DFT results

the reaction Ru(tmm)(CO)3* + O* → Ru(CO)3* + CH2C(CH2)CH2O* on Ru(10-15) (tmm: trimethylenemethane) was studied in harmonic transition-state theory on r²SCAN+rVV10//rev-vdW-DF2 (remark: the same calculation in rev-vdW-DF2 missed its lab check on barriers; the saddle is only one stage's, and another may be higher; a much lower path may exist; DFT didn't follow the whole path), where its 200 °C forward rate constant per site at unit coverages, log10(k/s⁻¹) equals -19.4, its 300 °C forward rate constant per site at unit coverages, log10(k/s⁻¹) equals -13.8, its 400 °C forward rate constant per site at unit coverages, log10(k/s⁻¹) equals -9.8 and its common logarithm of the rate constant of the back reaction in s⁻¹ per site, at 300 °C and unit coverages equals -10.8.
Within PBE0-D3(BJ)//ωB97X-D3(BJ), the gas-phase dissociation P2 → P + P (parent molecule: diphosphorus) (remark: not checked against measurements) is found to have a bond dissociation energy at 0 K of 4.80 eV.
An O atom (bonded to 2 In and 1 Ga at 1.89 to 2.22 Å) in a-InGaZnO4 model prepared by cooling at 270 K/ps (undefected host, quenched structure no. 6) was studied in r²SCAN with semicore states (remark: such values missed their lab check; a learned potential made the glass; the sign means little, as η is near 1), where its C_Q(¹⁷O) equals 4.38 MHz.
Within HSE06 on r²SCAN+rVV10 geometries, an La_Hf–V_O pair at the 180° domain wall lying in the (010) plane of the polar o-phase (Pca2₁) of HfO2 (same tetragonal distortion in both domains, no polar-layer offset, q = +1, complex at nonpolar parent coordinates (0, 0, 0) and (0.25, -0.25, -0.25), 3-coordinate O site, 53 Å² of DW per complex, DW motion without O leaving its cation tetrahedron) (remark: not checked against measurements) is found to have a domain-wall motion barrier without the defect, for the same wall area of 0.254 eV.